Ag at an interstitial site in 2H-WSe₂ in P6₃/mmc was studied in hybrid DFT (HSE06), where its distance from the Ag atom to its nearest neighbour, Se (charge +1) equals 2.64 Å and its distance from the Ag atom to its nearest neighbour, Se (charge 0) equals 2.64 Å.